RuAs3O9 (#2) by r2SCAN shifted to the HSE06 gap → index of refraction at 589 nm along a principal axis tilted 8° from b 1.77, 589 nm refractive index for polarization 36° off the c-axis 1.89, real part of the refractive index at 589 nm with the electric field 31° off the a axis 1.92
Sr2CaAg (#63) by DFT (r2SCAN) → Ag 4d orbital occupancy per atom 9.9, band center ε_4d − E_F of occupied Ag states -5.01 eV
NiCu5Ge2 (#55) by DFT (r2SCAN) → Ni 3d PDOS at E_F (states/eV/Ni atom) 0.62, Cu 3d PDOS at E_F (states/eV/Cu atom) 0.13, Ge 4s PDOS at E_F (states/eV/Ge atom) 0.091, Ge 4p PDOS at E_F (states/eV/Ge atom) 0.50
K2AsOF5 (I4mm) by DFT (r2SCAN) → volume per atom 15.4 Å³/atom
Zr3Ir2CuZnGa2 (#38) by DFT (r2SCAN) → real part of the dielectric function at 633 nm 0.92, dielectric loss factor ε″ at 633 nm wavelength 24
Pd6P (#14) by DFT (r2SCAN) → principal EFG component V_zz at the P site -2.08 ×10²¹ V/m², EFG asymmetry (P) 0.81
K2PuZrS4 (P2/m) by hybrid DFT (HSE06) → calculated electronic band gap 0.00 eV
La2Pd2Ga (#71) by DFT (r2SCAN) → volume per atom 23.0 Å³/atom
NiPt2 (Immm) by DFT (r2SCAN) → magnetic polarization J 0.48 T, spin polarization at the Fermi level -52 %
HoFeC2 (Amm2) by DFT (r2SCAN) → Ho 5d orbital occupancy per atom 2.0, band center ε_5d − E_F of occupied Ho states -3.95 eV, Fe 3d orbital occupancy per atom 6.6, band center ε_3d − E_F of occupied Fe states -2.68 eV, C 2p orbital occupancy per atom 3.3, band center ε_2p − E_F of occupied C states -5.21 eV
Sr3NiScO6 (#15) by r2SCAN+U → bulk modulus B_0 122 GPa
AgICl2 (#12) by r2SCAN+rVV10 → principal EFG component V_zz at the Cl site 17.5 ×10²¹ V/m², EFG asymmetry (Cl) 0.08, magnitude of C_Q(Cl) 34.6 MHz, highest Cl NQR frequency 17.3 MHz